First-principles data

r²SCAN with hybrid band edges run on Hf0.6Zr0.4O2/SiGe stack (remark: a learned potential made the glass; this method failed its lab check) finished: conduction band step from SiGe to Hf0.6Zr0.4O2 = 1.803 eV, valence band step from Hf0.6Zr0.4O2 to SiGe = 3.114 eV
r²SCAN with HSE06 band edges run on YRh on top of 3C-SiC(110) (remark: this method failed its lab check) finished: electron injection barrier = 0.66 eV, hole injection barrier = 1.56 eV
r²SCAN+rVV10 with HSE06 band edges run on monolayer GeS on HfN(100) (remark: the sheet didn't stay whole; this method failed a lab check: a barrier's change between two contacts, against spectra) finished: electron injection barrier = 0.607 eV, hole injection barrier = 1.792 eV
r²SCAN with HSE06 band edges run on La4Rh3 on O-terminated diamond(001) (remark: this method failed its lab check) finished: electron injection barrier = 3.15 eV, hole injection barrier = 2.15 eV
r²SCAN+rVV10 with HSE06 band edges run on Ti2C(100) [Fd-3m] contact to ScPdSb(100) [F-43m] (remark: this method failed a lab check: a barrier's change between two metals on one substrate) finished: electron injection barrier = 0.42 eV, hole injection barrier = -0.02 eV
r²SCAN+rVV10 with HSE06 band edges run on In(001) [I4/mmm] contact to CaSb2O6(10-12) [P-31m] (remark: this method failed a lab check: a barrier's change between two metals on one substrate) finished: electron injection barrier = 0.50 eV, hole injection barrier = 4.31 eV
r²SCAN+rVV10 with HSE06 band edges run on CuAl2(101) [I4/mcm] contact to Si(100) [Fd-3m] (remark: this method failed a lab check: a barrier's change between two metals on one substrate) finished: electron injection barrier = 0.55 eV, hole injection barrier = 0.57 eV
r²SCAN with HSE06 band edges run on ZrAs on top of SiGe(110) (remark: this method failed its lab check) finished: electron injection barrier = 0.52 eV, hole injection barrier = 0.51 eV
r²SCAN+rVV10 with HSE06 band edges run on Ni(100) [Fm-3m] contact to SrSiO3(100) [C2/c] (remark: this method failed a lab check: a barrier's change between two metals on one substrate) finished: electron injection barrier = 2.19 eV, hole injection barrier = 4.26 eV
r²SCAN with HSE06 band edges run on TiSe on β-Ga2O3(001) (remark: this method failed its lab check) finished: electron injection barrier = -0.10 eV, hole injection barrier = 4.29 eV
r²SCAN with HSE06 band edges run on ScAu on top of CdZnTe2(110) (remark: this method failed its lab check) finished: electron injection barrier = 0.44 eV, hole injection barrier = 1.04 eV
r²SCAN+rVV10 with HSE06 band edges run on Tc(10-11) [P6_3/mmc] contact to LaAlO3(110) [Pm-3m] (remark: this method failed a lab check: a barrier's change between two metals on one substrate) finished: electron injection barrier = 0.97 eV, hole injection barrier = 3.90 eV
r²SCAN with HSE06 band edges run on Au2Bi on top of AlGaN2(000-1) (remark: this method failed its lab check) finished: electron injection barrier = 2.71 eV, hole injection barrier = 1.47 eV
r²SCAN+rVV10 with HSE06 band edges run on CuAl2(211) [I4/mcm] contact to InGaSb2(100) [P-4m2] [zincblende (110)] (remark: this method failed a lab check: a barrier's change between two metals on one substrate) finished: electron injection barrier = -0.04 eV, hole injection barrier = 0.16 eV
r²SCAN with hybrid band edges run on amorphous Al1O1.29N0.14 on monolayer MoTe2 (remark: a learned potential made the glass; this method failed its lab check) finished: conduction band step from MoTe2 to Al1O1.29N0.14 = 1.384 eV, valence band step from Al1O1.29N0.14 to MoTe2 = 3.723 eV
r²SCAN+rVV10 with HSE06 band edges run on Cu3Au(111) [Pm-3m] contact to InSe(0001) [R3m] (remark: this method failed a lab check: a barrier's change between two metals on one substrate) finished: electron injection barrier = -0.10 eV, hole injection barrier = 1.22 eV
r²SCAN+rVV10 with HSE06 band edges run on monolayer PtS2 on NiSi2(111) (remark: this method failed a lab check: a barrier's change between two contacts, against spectra) finished: electron injection barrier = 0.956 eV, hole injection barrier = 1.695 eV
r²SCAN+rVV10 with HSE06 band edges run on NdHg(110) [Pm-3m] contact to ScAuSn(110) [F-43m] (remark: this method failed a lab check: a barrier's change between two metals on one substrate; 4f levels left out) finished: electron injection barrier = 0.30 eV, hole injection barrier = -0.15 eV
r²SCAN with HSE06 band edges run on VRh on CdTe(110) (remark: this method failed its lab check) finished: electron injection barrier = 0.26 eV, hole injection barrier = 0.98 eV
r²SCAN with HSE06 band edges run on TaN on top of GaSb(110) (remark: this method failed a lab check: a barrier's change between two contacts on one III–V crystal; this method failed a lab check: a barrier's change between two nitrides or other such compounds on Si or Ge) finished: electron injection barrier = 0.50 eV, hole injection barrier = 0.04 eV
r²SCAN with HSE06 band edges run on VSi2 on AlN(000-1) (remark: this method failed its lab check) finished: electron injection barrier = 1.86 eV, hole injection barrier = 3.75 eV
r²SCAN+rVV10 with HSE06 band edges run on NiAl(110)/single-layer PdSe2 contact (remark: the sheet didn't stay whole; this method failed a lab check: a barrier's change between two contacts, against spectra) finished: electron injection barrier = 1.004 eV, hole injection barrier = 1.241 eV
r²SCAN+rVV10 with HSE06 band edges run on IrO2(110)/single-layer GaSe contact (remark: this method failed a lab check: a barrier's change between two contacts, against spectra) finished: electron injection barrier = 2.317 eV, hole injection barrier = 0.671 eV
r²SCAN with HSE06 band edges run on Gd3Si5 on top of Si(001), with Cl segregated at the interface (remark: this method failed its lab check; 4f levels left out) finished: electron injection barrier = 0.52 eV, hole injection barrier = 0.60 eV
r²SCAN+rVV10 with HSE06 band edges run on PtSe2(0001) [P-3m1] contact to La2O2S(01-11) [P-3m1] (remark: this method failed a lab check: a barrier's change between two metals on one substrate) finished: electron injection barrier = 2.82 eV, hole injection barrier = 1.26 eV
r²SCAN with HSE06 band edges run on PtSi on Si(001), with segregated Ir (remark: this method failed its lab check) finished: electron injection barrier = 0.83 eV, hole injection barrier = 0.29 eV
r²SCAN+rVV10 with HSE06 band edges run on CuAl2(211) [I4/mcm] contact to InPO4(112) [Cmcm] (remark: this method failed a lab check: a barrier's change between two metals on one substrate) finished: electron injection barrier = 0.81 eV, hole injection barrier = 3.72 eV
r²SCAN with HSE06 band edges run on ZrVSi on Ge(111) (remark: this method failed its lab check) finished: electron injection barrier = 0.37 eV, hole injection barrier = 0.28 eV
r²SCAN with HSE06 band edges run on WSi2 on top of BeTe(110) (remark: this method failed a lab check: a barrier's change between two contacts on one III–V crystal; this method failed a lab check: a barrier's change between two nitrides or other such compounds on Si or Ge) finished: electron injection barrier = 1.75 eV, hole injection barrier = 0.66 eV
r²SCAN with HSE06 band edges run on Ta2B on top of Si(111) (remark: this method failed its lab check) finished: electron injection barrier = 0.51 eV, hole injection barrier = 0.61 eV
r²SCAN with HSE06 band edges run on Sb on SiGe(110) finished: electron injection barrier = 0.63 eV, hole injection barrier = 0.40 eV
r²SCAN with HSE06 band edges run on Cu on c-BN(001) (remark: this method failed its lab check) finished: electron injection barrier = 3.42 eV, hole injection barrier = 2.36 eV